uncovered (110) face of tungsten, surface W atom (bonded to 10 W, and to C of the adsorbate; level with the adsorbate-free surface's top heavy atom; one of 3 alike) beside intact adsorbed CO, 0.88 nm⁻² coverage; r²SCAN ΔSCF on r²SCAN+rVV10 geometries (remark: its lab check passed, but had no case like this); W 4f7/2 core-level binding energy (CLBE, Fermi-level reference, aligned to one measured peak): 31.25 eV; tungsten 4f7/2 core-electron binding energy shift (ΔCEBE) from the same level in the substrate: -0.14 eV; W 4f7/2 CLS in the initial-state approximation, relative to the substrate peak: 0.08 eV; W 4f7/2 final-state shift vs. the substrate line: -0.22 eV
silicon, oxygen-nitrogen pair (O_i–N_Si), charge -1, C1 symmetry, local vibrational mode: the 2nd highest of 4; HSE06 at r²SCAN's lattice; harmonic vibrational frequency (64-site supercell, single k-point): 775 cm^-1
TiNCl2(ads) → TiNCl(ads) + Cl(ads) on TiN(100) with mixed N/Ti termination; optB88-vdW//rev-vdW-DF2 (remark: this method puts whole depositions too far uphill); ΔE_r (each adsorbed species calculated separately): 1.17 eV
cubic aluminium phosphide, yttrium on the aluminum site, charge state q = 0; PBEsol (remark: from a small supercell, whose images affect the defect strongly); Y–P distance to the 4 nearest P neighbors: 2.63 Å; radial force constant k_r between Y and each of its 4 nearest P neighbours: 7.4 eV/Å²
zinc-blende cadmium sulphide, nickel on the cadmium site; r2SCAN; nearest-neighbour distance d_NN of Ni (neighbour: S), charge 0: 2.32 Å; distance of the Ni atom from the lattice site, charge 0: 0.09 Å
amorphous indium zinc oxide with an atomic In:Zn ratio of 5:1, O atom (bonded to 3 In at 2.06 to 2.15 Å), defect-free, melt-quenched sample 1; LAK on r²SCAN geometries (remark: such values missed their lab check; a learned potential made the glass); NQCC C_Q for ¹⁷O: 3.43 MHz
NiSi [Pnma], randomly placed interstitial H atoms, 6.2 per 100 lattice sites; LDA on PBEsol geometries; Fermi-level DOS per atom: 0.30 states/(eV atom)
H3PO4-mediated Si–N bond scission in the SiCN model cluster Si(CH3)(OH)2-NHSiH3 in water, microsolvated by 3 extra waters, 1 mol/L etchant, associative route; r²SCAN-D4/SMD//B3LYP-D4 (remark: this method missed its lab check; ωB97M-V's Si-N barriers are far below those from measured etch rates); activation free energy at 25 °C (largest rise from the reactants or any earlier minimum): 38.6 kJ/mol; log10 k (Eyring, per bond, k in s⁻¹, 25 °C, 1 M etchant): 6.0
capture of a free electron by vapor-phase IrO2(OH) with dissociation to IrO2⁻ + OH; ωB97M-V//ωB97X-D3(BJ) (remark: not checked against measurements); 0 K thermochemical limit for the reaction: -0.07 eV
amorphous-phase InGaZnO4, O atom (bonded to 1 In and 2 Ga; 2.89 Å from the defect) at an O vacancy (charge +2; the missing O was bonded to 3 In and 1 Ga; nearest metals In at 2.2 Å, Ga at 2.2 Å, In at 2.4 Å, In at 2.9 Å and Zn at 3.5 Å); r2SCAN (remark: not checked against measurements; a learned potential made the glass; without the cell's charged background, about 0.2 eV higher per unit of positive charge; with the core hole its sign may differ); initial-state O 1s core-level shift (CLS) from the mean O binding energy in the defect-free film: 0.31 eV; initial-state ΔBE(O 1s) vs. the same atom without the defect: 0.30 eV
bare, unpassivated (110) NiAl, surface Ni atom (bonded to 6 Al and 3 Ni, and to N of the adsorbate; 0.1 Å below the adsorbate-free surface's top heavy atom) beside intact adsorbed N2O, 1.08 nm⁻² coverage; r²SCAN on r²SCAN+rVV10 geometries (remark: at best metastable, as a reacted form is lower); ground-state QTAIM charge of Ni: -1.22 e; q_Bader(Ni) with the core hole (hole charge included): -0.56 e
single Ta_Rh defect on a site 2.2 Å under the stepped (211) surface of Rh; rev-vdW-DF2; vertical offset of Ta above the highest atoms of the clean substrate: -2.14 Å; off-site displacement of Ta: 0.10 Å; nearest-neighbor Ta–Rh distance: 2.58 Å; partial charge on Ta from Bader analysis: 1.48 e; maximum host-atom displacement Δr_max: 0.06 Å
a-HfO2 with an OH site density of 6.7 sites/nm², reaction OH* + iPrOH → OiPr* + H2O (iPrOH = isopropanol), surface cell area 1.19 nm²; ωB97M-V//r²SCAN+rVV10 (remark: not checked against measurements; one patch of a glass that a learned potential made); ΔE_rxn (separated reactants → adsorbed products): -1.10 eV; reaction energy between isolated reactants and isolated products: -0.08 eV; desorption energy of the gaseous by-product: 1.01 eV
gas-phase reaction In(NMe2)3 + H2O → In(NMe2)2(OH) + HNMe2; r²SCAN-D4//PBE0-D3(BJ) (remark: not checked against measurements); reaction enthalpy ΔH_r at T = 298 K: -30.3 kJ/mol
gas-phase dissociative ionization e⁻ + BH3(OMe2) → BH3 + Me2O⁺ + 2 e⁻; B2GP-PLYP-D3(BJ)//ωB97X-D3(BJ) (remark: not checked against measurements); 0 K thermochemical limit for the reaction: 10.55 eV
Ni adatom on free-standing graphene with a divacancy, at its landing site; r²SCAN+rVV10; net atomic charge of Ni from Bader analysis: 0.77 e; local magnetic moment on the Ni atom from Hirshfeld partitioning: 0.00 μB; total magnetic moment: 0 μB; shortest Ni–C interatomic distance: 1.86 Å